Crystal, Case, Method, Remark, Result
Mg in place of one Si atom 1.4 Å below the Si-terminated NiSi2(111) surface, -, r2SCAN+rVV10 on rescaled rev-vdW-DF2 geometries, the same calculation in rev-vdW-DF2 missed its lab check on pure metals, energy to replace one silicon atom with magnesium using the elemental solids as reservoirs 0.38 eV; energy of the impurity at this site relative to the same kind of site 4.6 Å deep (negative means more stable here) 0.71 eV
Si/Ti-terminated Ti5Si3(0001) with one Si atom 5.1 Å below the surface replaced by F, F relaxes off the site, BEEF-vdW on rescaled rev-vdW-DF2 geometries, "the same calculation in rev-vdW-DF2 missed its lab check on pure metals; run without spin, though it may be magnetic", F_Si defect formation energy with chemical potentials fixed by gas-phase HF minus ½ H2 for F and the elemental solid for Si 2.38 eV
Ge in place of one Si atom in the top plane of the Si/Ti-terminated C54-TiSi2(131) surface, axes a < b < c, r2SCAN+rVV10 on rescaled rev-vdW-DF2 geometries, the same calculation in rev-vdW-DF2 missed its lab check on pure metals, energy to replace one silicon atom with germanium using the elemental solids as reservoirs -0.16 eV; energy of the impurity at this site relative to the same kind of site 4.6 Å deep (negative means more stable here) -0.41 eV
"B-doped Ti(0001) (one substitutional dopant, site 2.2 Å below the surface)", -, BEEF-vdW on rescaled rev-vdW-DF2 geometries, "the same calculation in rev-vdW-DF2 missed its lab check on pure metals; magnetic, but relaxed without spin", E_form(B_Ti) with respect to BH3(g) − 3/2 H2(g) and solid Ti -0.65 eV; energy of the impurity at this site relative to the same kind of site 4.5 Å deep (negative means more stable here) -0.30 eV